| Compound | System | Functional | Remark | Result |
|---|---|---|---|---|
| Ti₅Si₃(0001) slab with Si/Ti termination and a SiCl adsorbate layer | simulation cell of 1.44 nm² in the surface plane | RPBE//rev-vdW-DF2 | not checked against measurements; at best metastable in rev-vdW-DF2; the program warned about an electronic state | adsorbate formation energy, averaged over all adsorbates at 5.6/nm², with respect to SiH₄(g), HCl(g) and H₂(g) -0.95 eV |
| atomic-F-covered Al/Cu-terminated η2-CuAl(001) surface (axes b < c < a) | simulation cell of 1.23 nm² in the surface plane | rev-vdW-DF2 | not checked against measurements | adlayer formation energy per adsorbate at 0.8/nm², with gas-phase F₂ as the reference state -4.63 eV; adlayer formation energy per adsorbate at 2.4/nm², with gas-phase F₂ as the reference state -4.56 eV; adlayer formation energy per adsorbate at 4.1/nm², with gas-phase F₂ as the reference state -4.48 eV |
| adsorbed layer of CHC on Al-terminated Ni₂Al₃(101̄1) | simulation cell of 1.21 nm² in the surface plane | RPBE//rev-vdW-DF2 | not checked against measurements; at best metastable in rev-vdW-DF2 | adsorbate formation energy averaged over the layer, 7.4 nm⁻², with chemical potentials set by CH₄(g) and H₂(g) 4.00 eV; adsorbate formation energy averaged over the layer, 8.3 nm⁻², with chemical potentials set by CH₄(g) and H₂(g) 4.11 eV |
| atomic silicon overlayer on the iridium (100) surface | simulation cell of 1.19 nm² in the surface plane | RPBE//rev-vdW-DF2 | - | adsorbate formation energy averaged over the layer, 0.8 nm⁻², with chemical potentials set by SiH₄(g) and H₂(g) -2.11 eV; adsorbate formation energy averaged over the layer, 2.5 nm⁻², with chemical potentials set by SiH₄(g) and H₂(g) -2.12 eV; adsorbate formation energy averaged over the layer, 5.0 nm⁻², with chemical potentials set by SiH₄(g) and H₂(g) -2.00 eV; adsorbate formation energy averaged over the layer, 6.7 nm⁻², with chemical potentials set by SiH₄(g) and H₂(g) -1.93 eV; adsorbate formation energy averaged over the layer, 10.1 nm⁻², with chemical potentials set by SiH₄(g) and H₂(g) -1.31 eV; adsorbate formation energy averaged over the layer, 16.8 nm⁻², with chemical potentials set by SiH₄(g) and H₂(g) -0.78 eV |
| an adlayer of atomic F on Rh(100) | 1.16 nm² cell | r2SCAN+rVV10//rev-vdW-DF2 | a forced packing, past saturation | adlayer formation energy per adsorbate at 18.9/nm², with gas-phase F₂ as the reference state -2.17 eV |
| adsorbed layer of C₂H₅ on Al-terminated NiAl(100) | simulation cell of 1.0 nm² in the surface plane | r2SCAN+rVV10//rev-vdW-DF2 | not checked against measurements | adsorbate formation energy averaged over the layer, 8.0 nm⁻², with chemical potentials set by CH₄(g) and H₂(g) 0.97 eV; adsorbate formation energy averaged over the layer, 9.0 nm⁻², with chemical potentials set by CH₄(g) and H₂(g) 1.12 eV |
| adlayer of Cp on Al-terminated D023-ZrAl3(110) | simulation cell of 1.47 nm² in the surface plane | RPBE//rev-vdW-DF2 | not checked against measurements | adsorbate formation energy averaged over the layer, 4.8 nm⁻², with chemical potentials set by CH₄(g) and H₂(g) 7.28 eV |